DFT results

DFT (r2SCAN) run on MgTl2CoF6 (space group Fm-3m) finished: density of states within about 0.4 eV of the Fermi level = 0.421 states/eV per atom, spin polarisation near the Fermi level = -100 %, largest spin moment on one atom = 2.708 μB